{"formula": "free-standing (112) slab of tetragonal (P42/nmc) Hf0.5Zr0.5O2 with 8 cation layers", "case": "(hkl) in the 3.6 × 3.6 × 5.2 Å cell setting, Hf/Zr ordered in alternate planes, in-plane ε_xx = ε_yy = +3%, no adsorbates", "xc": "PBEsol on r²SCAN+rVV10 geometries", "remark": "not checked against measurements", "E_rel of the parent bulk at equal strain (ref. unstrained bulk m-phase, P21/c) [meV per cation]": 152.9}